a C vacancy near the interface of SiO2 on the polar faces of 4H-SiC (model 3), 1.2 Å into the 4H-SiC from interface 1, the Si face, (0001), of 4H-SiC against SiO2, at a site bonded to 4 Si | HSE06 (remark: one site in one model; a metastable level; the defect moves or rebonds away from this site; this method missed its lab check) | vertical charge transition level (charge +2 to +1) above the valence-band maximum of 4H-SiC: 2.26 eV | reorganisation energy released in charge state +1 after vertical charge transition from +2: 0.75 eV | vertical charge transition level (charge +1 to +2) above the valence-band maximum of 4H-SiC: 0.56 eV | reorganisation energy released in charge state +2 after vertical charge transition from +1: 0.95 eV | 1D configuration coordinate offset ΔQ, charge states +2/+1: 2.2 amu^½ Å
C-for-Si substitution in the near-interface region of the Al2O3/4H-SiC(0001) stack, SiC side of interface 2 between C-face 4H-SiC(000-1) and Al2O3, depth 0.6 Å, site with bonds to 4 C | HSE06 (remark: one site in one model; a metastable level; includes a wider rearrangement of the stack; this method missed its lab check; includes rebonding) | vertical charge transition level (charge +1 to 0) above the valence-band maximum of 4H-SiC: 3.01 eV | reorganisation energy released in charge state 0 after vertical charge transition from +1: 1.27 eV | vertical charge transition level (charge 0 to +1) above the valence-band maximum of 4H-SiC: 0.74 eV | reorganisation energy released in charge state +1 after vertical charge transition from 0: 1.00 eV | 1D configuration coordinate offset ΔQ, charge states +1/0: 4.1 amu^½ Å